Relaxed structures from a DFT study of interstitial N at the C core of the Lomer edge dislocation in SiC (F-43m)

They can include metastable forms and reference structures, such as a clean host or a free molecule. Learned potentials proposed many of the starting structures, and made any amorphous part.

The defect in the dipole's cell (C280NSi280, charge +1), relaxed in r2SCAN:
561
Lattice="15.3561 -15.482 -1.5404 15.3562 15.482 1.5401 0 0 12.3218" pbc="T T T"
Si 15.343 -13.819 -0.006
C 13.94 -12.653 -0.008
C 16.983 -12.724 -0.003
Si 15.748 -9.401 0
Si 18.829 -9.441 -0.001
Si 12.732 -9.334 0.002
Si 9.726 -9.219 0.007
C 14.27 -8.276 0.002
C 17.312 -8.306 0
C 20.431 -8.348 0
C 8.186 -8.208 0.007
C 11.266 -8.221 0.005
Si 6.65 -5.166 0.005
Si 9.725 -5.166 0.004
Si 12.731 -5.077 0.002
Si 15.725 -4.993 0.001
Si 18.815 -4.947 0.002
Si 21.964 -4.872 0.001
Si 25.128 -4.878 -0.005
C 8.188 -4.181 0.003
C 5.181 -4.063 0.003
C 11.195 -4.064 0.002
C 14.159 -3.911 0.001
C 17.208 -3.862 0.002
C 20.335 -3.783 0.005
C 26.768 -3.806 -0.02
C 23.549 -3.677 0.001
Si 7.039 -1.042 0.002
Si 9.337 -1.043 0.002
Si 4.185 -0.679 0.001
Si 12.192 -0.679 0.001
Si 1.14 -0.585 -0.002
Si 15.239 -0.584 0.002
Si 18.34 -0.515 0.003
Si 28.755 -0.522 -0.01
Si 21.533 -0.364 -0.003
Si 24.878 2.083 1.307
C 15.121 -14.905 1.535
Si 14.076 -11.572 1.538
Si 17.128 -11.632 1.539
C 18.761 -10.56 1.54
C 15.662 -10.495 1.539
C 12.657 -10.407 1.54
Si 8.186 -7.19 1.545
Si 11.269 -7.194 1.542
Si 14.282 -7.204 1.541
Si 17.321 -7.195 1.541
Si 20.432 -7.2 1.54
Si 23.542 -7.202 1.538
C 6.641 -6.184 1.545
C 9.732 -6.184 1.543
C 12.773 -6.126 1.541
C 15.782 -6.088 1.541
C 18.863 -6.073 1.541
C 21.987 -6.026 1.54
Si 8.188 -3.178 1.543
Si 5.256 -3.021 1.543
Si 11.121 -3.021 1.542
Si 14.032 -2.825 1.541
Si 17.082 -2.762 1.541
Si 20.24 -2.66 1.545
Si 26.882 -2.696 1.51
Si 23.558 -2.526 1.544
C 6.774 -2.052 1.543
C 9.603 -2.052 1.542
C 3.939 -1.76 1.542
C 12.44 -1.761 1.542
C 15.453 -1.671 1.542
C 18.54 -1.608 1.545
C 28.568 -1.617 1.531
C 25.4 -1.498 1.501
Si 6.243 1.436 1.54
Si 10.134 1.435 1.54
Si 3.064 1.598 1.539
Si 13.314 1.598 1.541
Si 16.396 1.664 1.542
Si 19.406 1.763 1.541
Si 27.699 1.757 1.518
Si 22.225 2.081 1.508
C 8.186 2.41 1.54
C 4.787 2.657 1.54
C 11.587 2.657 1.54
C 14.749 2.759 1.541
C 17.797 2.833 1.544
C 20.684 3.047 1.547
C 26.409 3.029 1.502
Si 6.621 5.949 1.539
Si 9.75 5.949 1.538
Si 12.898 6.041 1.539
Si 15.976 6.086 1.541
Si 18.985 6.162 1.546
C 8.186 7.118 1.538
C 11.296 7.134 1.537
C 14.414 7.178 1.539
C 17.45 7.216 1.543
C 20.46 7.265 1.548
Si 19 10.406 1.543
Si 12.925 10.522 1.529
Si 16.008 10.488 1.538
C 14.527 11.616 1.534
C 17.573 11.572 1.54
C 21.752 -1.444 1.557
C 23.566 3.261 1.562
Si 22 6.266 1.552
N 24.766 0.888 2.569
Si 25.845 -0.409 3
Si 15.327 -13.821 3.08
C 13.912 -12.662 3.078
C 16.973 -12.726 3.08
Si 15.745 -9.402 3.079
Si 18.827 -9.442 3.08
Si 12.728 -9.336 3.074
Si 9.725 -9.219 3.082
C 14.267 -8.278 3.078
C 17.31 -8.307 3.08
C 20.43 -8.349 3.08
C 8.184 -8.208 3.084
C 11.265 -8.221 3.08
Si 6.65 -5.167 3.084
Si 9.724 -5.167 3.083
Si 12.73 -5.077 3.081
Si 15.724 -4.994 3.081
Si 18.812 -4.948 3.082
Si 21.96 -4.872 3.079
Si 25.128 -4.872 3.076
C 8.187 -4.182 3.083
C 5.181 -4.064 3.083
C 11.194 -4.064 3.082
C 14.158 -3.911 3.081
C 17.206 -3.862 3.082
C 20.331 -3.783 3.083
C 26.762 -3.785 3.072
C 23.547 -3.676 3.076
Si 7.041 -1.043 3.083
Si 9.336 -1.044 3.083
Si 4.194 -0.679 3.081
Si 12.186 -0.68 3.082
Si 1.168 -0.586 3.079
Si 15.223 -0.584 3.082
Si 18.295 -0.515 3.085
Si 28.842 -0.526 3.072
Si 21.395 -0.353 3.098
C 5.907 0.377 3.081
C 10.47 0.376 3.081
C 2.821 0.516 3.08
C 13.56 0.515 3.082
C 16.63 0.579 3.084
C 19.682 0.681 3.088
C 27.465 0.664 3.066
Si 8.185 3.58 3.08
Si 4.91 3.763 3.08
Si 11.459 3.763 3.08
Si 14.594 3.852 3.081
Si 17.637 3.922 3.084
Si 20.588 4.103 3.094
Si 26.452 4.059 3.07
Si 23.543 4.262 3.094
C 6.596 4.788 3.08
C 9.774 4.787 3.079
C 12.962 4.924 3.08
C 16.054 4.995 3.082
C 19.039 5.108 3.086
C 22.013 5.245 3.087
C 25.066 5.243 3.084
Si 11.296 8.281 3.078
Si 14.407 8.288 3.079
Si 17.442 8.284 3.083
Si 20.458 8.291 3.086
C 12.867 9.407 3.076
C 15.945 9.397 3.08
C 18.954 9.359 3.084
C 9.744 9.455 3.077
Si 14.663 12.713 3.073
Si 17.704 12.656 3.08
C 16.286 13.81 3.079
C 22.463 1.169 3.174
C 23.833 1.046 3.497
C 15.074 -14.908 4.618
Si 14.075 -11.572 4.618
Si 17.126 -11.633 4.62
C 18.76 -10.56 4.62
C 15.661 -10.495 4.619
C 12.664 -10.397 4.611
Si 8.185 -7.19 4.624
Si 11.269 -7.194 4.62
Si 14.281 -7.204 4.618
Si 17.32 -7.195 4.62
Si 20.431 -7.2 4.619
Si 23.541 -7.201 4.617
C 6.64 -6.184 4.624
C 9.732 -6.185 4.622
C 12.773 -6.126 4.62
C 15.781 -6.088 4.62
C 18.862 -6.073 4.621
C 21.986 -6.026 4.618
Si 8.187 -3.179 4.624
Si 5.254 -3.022 4.624
Si 11.12 -3.022 4.623
Si 14.03 -2.826 4.622
Si 17.078 -2.762 4.624
Si 20.231 -2.664 4.626
Si 26.862 -2.655 4.609
Si 23.533 -2.509 4.598
C 6.773 -2.052 4.623
C 9.602 -2.053 4.623
C 3.937 -1.761 4.622
C 12.438 -1.761 4.622
C 15.451 -1.672 4.622
C 18.535 -1.608 4.624
C 28.561 -1.61 4.614
C 21.734 -1.452 4.623
C 25.358 -1.399 4.577
Si 6.24 1.435 4.622
Si 10.132 1.434 4.622
Si 3.057 1.598 4.621
Si 13.31 1.598 4.622
Si 16.386 1.665 4.625
Si 27.661 1.741 4.621
Si 19.384 1.771 4.637
C 8.184 2.41 4.621
C 4.783 2.656 4.621
C 11.584 2.656 4.621
C 14.742 2.76 4.623
C 17.779 2.837 4.627
C 26.325 2.971 4.607
Si 6.62 5.949 4.62
Si 9.749 5.949 4.619
Si 12.896 6.042 4.62
Si 15.974 6.087 4.623
Si 18.982 6.165 4.628
Si 21.997 6.266 4.626
C 8.185 7.118 4.619
C 11.295 7.134 4.618
C 14.412 7.179 4.62
C 17.447 7.218 4.624
C 20.457 7.266 4.624
Si 19 10.405 4.623
Si 12.922 10.531 4.617
Si 16.007 10.489 4.62
C 14.528 11.619 4.617
C 17.573 11.572 4.621
Si 22.149 2.145 4.735
C 20.625 3.087 4.665
C 23.496 3.33 4.659
Si 24.74 2.061 4.845
Si 25.121 -4.868 6.15
C 26.751 -3.777 6.147
C 23.545 -3.666 6.145
Si 15.32 -13.822 6.16
C 13.917 -12.657 6.159
C 16.971 -12.726 6.16
Si 15.747 -9.401 6.159
Si 18.828 -9.441 6.16
Si 12.733 -9.329 6.154
Si 9.729 -9.209 6.167
C 14.271 -8.274 6.156
C 17.311 -8.306 6.16
C 20.43 -8.348 6.159
C 8.185 -8.202 6.166
C 11.269 -8.214 6.161
Si 6.649 -5.168 6.165
Si 9.724 -5.168 6.164
Si 12.73 -5.078 6.162
Si 15.724 -4.994 6.161
Si 18.812 -4.949 6.162
Si 21.961 -4.869 6.154
C 8.187 -4.183 6.164
C 5.18 -4.065 6.164
C 11.193 -4.065 6.163
C 14.158 -3.911 6.162
C 17.206 -3.863 6.163
C 20.33 -3.785 6.162
Si 7.038 -1.042 6.164
Si 9.335 -1.043 6.163
Si 4.183 -0.679 6.162
Si 12.189 -0.68 6.162
Si 1.135 -0.585 6.16
Si 15.235 -0.585 6.163
Si 18.333 -0.514 6.166
Si 28.749 -0.519 6.16
Si 21.517 -0.36 6.181
Si 25.557 -0.354 6.175
C 5.9 0.376 6.162
C 10.472 0.376 6.162
C 2.804 0.514 6.16
C 13.566 0.514 6.162
C 16.648 0.578 6.164
C 19.739 0.68 6.167
C 27.333 0.667 6.163
C 22.7 1.069 6.216
Si 8.184 3.579 6.161
Si 4.909 3.762 6.161
Si 11.458 3.763 6.161
Si 14.592 3.853 6.163
Si 17.634 3.925 6.169
Si 20.569 4.126 6.196
Si 26.464 4.077 6.156
Si 23.529 4.311 6.198
C 6.595 4.787 6.16
C 9.773 4.787 6.16
C 12.96 4.924 6.161
C 16.05 4.996 6.164
C 19.025 5.124 6.179
C 21.994 5.274 6.178
C 25.072 5.26 6.166
Si 11.295 8.282 6.157
Si 14.405 8.289 6.16
Si 17.44 8.285 6.165
Si 20.456 8.291 6.165
C 12.865 9.409 6.157
C 15.943 9.399 6.162
C 18.953 9.359 6.164
C 9.742 9.457 6.155
Si 14.658 12.716 6.16
Si 17.702 12.655 6.162
C 16.283 13.81 6.159
C 24.33 1.041 6.303
C 15.072 -14.909 7.698
Si 14.079 -11.566 7.698
Si 17.128 -11.632 7.7
C 18.762 -10.559 7.7
C 15.666 -10.492 7.699
C 12.679 -10.378 7.697
Si 8.186 -7.189 7.708
Si 11.271 -7.193 7.704
Si 14.284 -7.202 7.698
Si 17.322 -7.194 7.7
Si 20.433 -7.199 7.699
Si 23.541 -7.2 7.696
C 6.64 -6.183 7.707
C 9.733 -6.184 7.705
C 12.775 -6.125 7.702
C 15.783 -6.087 7.7
C 18.863 -6.073 7.701
C 21.987 -6.025 7.696
Si 8.187 -3.179 7.704
Si 5.252 -3.021 7.704
Si 11.121 -3.022 7.703
Si 14.033 -2.826 7.703
Si 17.085 -2.761 7.703
Si 20.244 -2.666 7.706
Si 26.841 -2.668 7.695
Si 23.542 -2.531 7.696
C 6.771 -2.052 7.704
C 9.602 -2.053 7.703
C 3.932 -1.761 7.702
C 12.44 -1.762 7.702
C 15.456 -1.672 7.703
C 18.548 -1.611 7.704
C 28.536 -1.614 7.697
C 21.759 -1.478 7.707
C 25.326 -1.486 7.691
Si 6.237 1.435 7.702
Si 10.134 1.434 7.702
Si 3.053 1.597 7.701
Si 13.317 1.597 7.702
Si 16.403 1.663 7.705
Si 19.421 1.763 7.712
Si 27.654 1.755 7.701
Si 22.239 2.097 7.741
C 8.184 2.41 7.701
C 4.781 2.656 7.701
C 11.587 2.656 7.701
C 14.752 2.758 7.702
C 17.801 2.832 7.706
C 26.381 3.038 7.703
C 20.685 3.054 7.721
C 23.533 3.33 7.727
Si 6.62 5.949 7.7
Si 9.748 5.949 7.699
Si 12.896 6.042 7.7
Si 15.973 6.088 7.705
Si 18.977 6.173 7.715
Si 21.992 6.282 7.717
C 8.185 7.118 7.698
C 11.294 7.134 7.698
C 14.411 7.179 7.701
C 17.443 7.222 7.709
C 20.451 7.276 7.71
Si 18.999 10.405 7.705
Si 12.915 10.536 7.694
Si 16.004 10.49 7.702
C 14.523 11.62 7.699
C 17.571 11.571 7.703
Si 24.821 2.092 7.764
Si 15.323 -13.821 9.237
C 13.921 -12.655 9.237
C 16.974 -12.726 9.24
Si 15.751 -9.398 9.239
Si 18.83 -9.44 9.24
Si 12.742 -9.32 9.237
Si 9.728 -9.212 9.249
C 14.278 -8.268 9.239
C 17.315 -8.304 9.241
C 20.433 -8.347 9.24
C 11.27 -8.216 9.246
Si 6.649 -5.166 9.247
Si 9.725 -5.167 9.246
Si 12.731 -5.078 9.243
Si 15.725 -4.994 9.242
Si 18.814 -4.949 9.243
Si 21.962 -4.874 9.239
Si 25.122 -4.876 9.234
C 8.187 -4.182 9.245
C 5.179 -4.063 9.245
C 11.194 -4.065 9.244
C 14.159 -3.911 9.243
C 17.208 -3.862 9.243
C 20.332 -3.789 9.243
C 26.755 -3.795 9.23
C 23.542 -3.687 9.235
Si 7.038 -1.042 9.244
Si 9.336 -1.043 9.243
Si 4.181 -0.679 9.242
Si 12.192 -0.68 9.243
Si 1.132 -0.585 9.24
Si 15.241 -0.584 9.243
Si 18.343 -0.515 9.245
Si 28.742 -0.519 9.236
Si 21.538 -0.365 9.248
Si 25.543 -0.37 9.23
C 5.899 0.376 9.242
C 10.474 0.375 9.242
C 2.802 0.513 9.241
C 13.569 0.514 9.242
C 16.655 0.576 9.244
C 19.752 0.673 9.247
C 27.33 0.667 9.235
C 24.354 1.055 9.245
Si 8.185 3.579 9.241
Si 4.91 3.762 9.241
Si 11.461 3.762 9.241
Si 14.598 3.851 9.242
Si 17.646 3.92 9.246
Si 26.482 4.103 9.236
C 6.596 4.788 9.24
C 9.774 4.787 9.24
C 12.964 4.923 9.24
C 16.058 4.993 9.243
C 25.074 5.267 9.247
Si 11.293 8.283 9.236
Si 14.403 8.29 9.239
Si 17.439 8.287 9.247
C 12.863 9.411 9.234
C 15.941 9.4 9.243
C 18.952 9.36 9.248
C 9.741 9.458 9.232
Si 14.644 12.72 9.239
Si 17.695 12.657 9.242
C 16.272 13.81 9.24
C 8.186 -8.203 9.251
C 22.72 1.064 9.258
Si 20.596 4.107 9.257
Si 23.535 4.303 9.257
C 19.043 5.11 9.251
C 22.002 5.274 9.255
Si 20.456 8.294 9.252
Si 24.827 2.086 10.727
C 15.08 -14.907 10.778
Si 14.088 -11.564 10.774
Si 17.133 -11.631 10.778
C 18.765 -10.558 10.78
C 15.672 -10.49 10.778
C 12.687 -10.377 10.774
Si 8.187 -7.189 10.79
Si 11.271 -7.194 10.786
Si 14.284 -7.203 10.783
Si 17.323 -7.194 10.782
Si 20.433 -7.199 10.782
Si 23.542 -7.202 10.779
C 6.641 -6.183 10.788
C 9.733 -6.184 10.787
C 12.775 -6.126 10.784
C 15.783 -6.087 10.783
C 18.864 -6.072 10.783
C 21.987 -6.026 10.781
Si 8.187 -3.178 10.785
Si 5.253 -3.02 10.785
Si 11.122 -3.021 10.784
Si 14.035 -2.825 10.783
Si 17.087 -2.76 10.783
Si 20.246 -2.666 10.783
Si 26.846 -2.677 10.766
Si 23.544 -2.536 10.775
C 6.772 -2.051 10.784
C 9.603 -2.052 10.784
C 3.933 -1.761 10.783
C 12.441 -1.761 10.783
C 15.458 -1.672 10.783
C 18.55 -1.611 10.785
C 28.538 -1.616 10.774
C 21.764 -1.481 10.785
C 25.329 -1.494 10.759
Si 6.238 1.435 10.782
Si 10.136 1.434 10.782
Si 3.055 1.597 10.781
Si 13.319 1.597 10.782
Si 16.406 1.662 10.784
Si 19.426 1.76 10.786
Si 27.658 1.756 10.77
Si 22.248 2.089 10.786
C 8.185 2.411 10.781
C 4.783 2.656 10.781
C 11.589 2.656 10.781
C 14.754 2.758 10.783
C 17.806 2.83 10.785
C 20.694 3.047 10.792
C 26.387 3.041 10.767
C 23.54 3.324 10.786
Si 9.749 5.95 10.779
Si 6.622 5.95 10.78
Si 12.898 6.041 10.779
Si 15.977 6.085 10.782
Si 18.986 6.164 10.789
Si 21.999 6.272 10.797
C 8.186 7.119 10.778
C 11.295 7.134 10.777
C 14.414 7.177 10.779
C 17.45 7.217 10.786
C 20.458 7.269 10.793
Si 18.998 10.407 10.786
Si 12.916 10.53 10.775
Si 16.003 10.491 10.782
C 14.52 11.62 10.778
C 17.569 11.573 10.783
C 24.355 1.039 12.202
Si 25.566 -0.379 12.277
C 5.902 0.377 12.323
C 10.474 0.376 12.323
C 2.807 0.515 12.321
C 13.569 0.515 12.323
C 16.654 0.577 12.325
C 19.75 0.675 12.327
C 27.343 0.668 12.308
C 22.729 1.054 12.308
Si 8.186 3.58 12.321
Si 4.912 3.763 12.321
Si 11.461 3.763 12.321
Si 14.598 3.852 12.322
Si 17.644 3.92 12.324
Si 20.594 4.101 12.328
Si 26.497 4.104 12.299
Si 23.543 4.275 12.332
C 6.597 4.788 12.32
C 9.775 4.788 12.32
C 12.964 4.924 12.321
C 16.058 4.993 12.323
C 19.045 5.107 12.328
C 22.014 5.253 12.339
C 25.075 5.253 12.33
Si 11.296 8.28 12.317
Si 14.407 8.286 12.318
Si 17.443 8.284 12.325
Si 20.458 8.292 12.331
C 12.869 9.402 12.314
C 15.945 9.397 12.321
C 18.954 9.359 12.327
C 9.742 9.453 12.317
Si 14.646 12.719 12.317
Si 17.697 12.658 12.322
C 16.273 13.81 12.32
